{"formula": "CsAgCl3", "sg": "I4/mmm, no. 139", "xc": "rev-vdW-DF2", "density of states within about 0.4 eV of the Fermi energy [states/eV per atom]": 0.254}
{"formula": "Pd2Ni3", "sg": "R-3m", "xc": "MACE-MPA-0 (machine-learned potential)", "average volume per atom [Å³ per atom]": 12.9}
{"formula": "HfVS2Se2", "sg": "Cm, no. 8", "xc": "DFT-LDA", "net spin moment [Bohr magnetons per atom]": 0.17}
{"formula": "Cs2MgSnS4", "sg": "I-42m, no. 121", "xc": "r2SCAN meta-GGA", "c44 [GPa]": 9.79, "νH": 0.270, "isotropic aggregate VP [km s⁻¹]": 3.366, "aggregate shear-wave velocity VS [km s⁻¹]": 1.891, "Debye temperature from elastic constants [K]": 201.1}
{"formula": "Ni3P", "sg": "Cmcm", "case": "(001) surface, 16.4 Å film", "xc": "DFT (PBEsol)", "density of states within about 0.2 eV of the Fermi energy [states/eV per atom]": 0.556}
{"formula": "Ca2Cu2Ga", "sg": "C2/c, no. 15", "xc": "r2SCAN meta-GGA", "lattice parameter a [angstrom]": 9.388, "unit cell dimension b [angstrom]": 5.602, "c [angstrom]": 7.955, "mass density [g/cm3]": 4.499, "mean nearest-neighbour (NN) spacing [angstrom]": 2.707, "interaxial angle β in the conventional cell [°]": 102.2}
{"formula": "ordered LaAs0.5Sb0.5", "sg": "P4/mmm, no. 123", "case": "(110) surface, 9.4 Å film", "xc": "DFT (PBEsol)", "density of states within about 0.2 eV of the Fermi energy [states/eV per atom]": 0.076}
{"formula": "ordered MgSe0.5Te0.5", "sg": "P4/mmm, no. 123", "case": "(110) surface, 17.1 Å film", "xc": "r2SCAN meta-GGA", "E_vac − E_VBM [eV]": 5.38}
{"formula": "ZrTi6Ge4", "sg": "R-3m", "xc": "WC", "remark": "doubtful: it includes the strain energy of another functional's geometry", "heat of formation [eV atom⁻¹]": -0.67}
{"formula": "MgSnZn2O4", "sg": "Cm, no. 8", "case": "point defect Ga_Zn (site 2 of 2), 1 in 8", "xc": "HSE06 hybrid DFT", "remark": "doubtful: it includes the strain energy of another functional's geometry", "substitution energy [eV]": -0.70}
{"formula": "ordered Cd0.5Zn0.5Te", "sg": "P-4m2, no. 115", "case": "point defect Cd_Te⁰ (next to 4 Cd), 32-atom cell", "xc": "HSE06 hybrid DFT", "remark": "doubtful: a hybrid seldom loses a moment, so this one has probably kept a false state from its start", "calculated largest Eg near the Fermi energy [eV]": 0.884, "total spin moment ms of the cell [μB]": 0.000, "maximum local spin moment [μB]": 0.000}
{"formula": "RhCo4Al5", "sg": "P4/mmm, no. 123", "xc": "r2SCAN meta-GGA", "heat of formation [eV atom⁻¹]": -0.66}
{"formula": "ordered ZnS0.5Se0.375Te0.125", "sg": "Pmm2, no. 25", "case": "point defect S_Se⁰ (site 2 of 2), 32-atom cell, from the pure elements", "xc": "r2SCAN meta-GGA", "energy of formation [eV]": -0.27}
{"formula": "vacancy-ordered double perovskite Rb2HfCl6", "sg": "Fm-3m, no. 225", "case": "(111) surface, 5.8 Å film", "xc": "DFT (PBEsol)", "surface energy σ [J/m^2]": 0.06}
{"formula": "ordered KNa0.5Li0.5Te", "sg": "P-4m2, no. 115", "xc": "DD-r2SCANH", "calculated band gap [eV]": 3.89}
{"formula": "Cu2FeAlO4", "sg": "P-3m1, no. 164", "case": "(10-10) surface, 4.9 Å film", "xc": "r2SCAN+rVV10", "E_vac − E_VBM [eV]": 4.99}
{"formula": "Si4CGe3", "sg": "P-4m2, no. 115", "xc": "rMS-RPBEl", "density of states within about 0.4 eV of the Fermi energy [states/eV per atom]": 0.067}
{"formula": "Ga3Al2B3P8", "sg": "P222, no. 16", "case": "point defect Sn_Ga (site 2 of 2), 1 in 6", "xc": "r2SCAN meta-GGA", "lattice parameter a [angstrom]": 5.132, "unit cell dimension b [angstrom]": 5.157, "c [angstrom]": 10.36, "mean dopant–neighbour distance over the 4 closest atoms [angstrom]": 2.489, "volumetric strain based on volume per atom [%]": 1.594}
{"formula": "ZrVSb", "sg": "I4/mmm", "xc": "HSE06 hybrid DFT", "density of states within about 0.2 eV of the Fermi energy [states/eV per atom]": 0.399}
{"formula": "ThNiSi", "sg": "I41md, no. 109", "case": "(110) surface, 7.1 Å film", "xc": "SevenNet-l3i5 (machine-learned potential)", "surface energy σ [J/m^2]": 1.37}
{"formula": "K2Ti2O5", "sg": "C2/m, no. 12", "case": "point defect N_O (next to 1 Ti), 1 in 20", "xc": "RS-DDH", "calculated energy of the lowest unoccupied state relative to the highest occupied state [eV]": 3.559, "total spin moment ms of the cell [μB]": 1, "maximum local spin moment [μB]": 0.572}
{"formula": "Hg2ZnTe3", "sg": "I-4m2", "case": "(100) surface, 9.0 Å film", "xc": "r2SCAN meta-GGA", "conduction band minimum below the vacuum level [eV]": 4.04}
{"formula": "juangodoyite Na2CuC2O6", "case": "point defect Hg_Na, 1 in 8", "xc": "r2SCAN+rVV10", "total spin moment ms of the cell [μB]": 3, "maximum local spin moment [μB]": 0.633}
{"formula": "PtZn3", "sg": "I4/mmm", "case": "(100) surface, 7.6 Å film", "xc": "HSE06 hybrid DFT", "work function Φ [eV]": 4.19}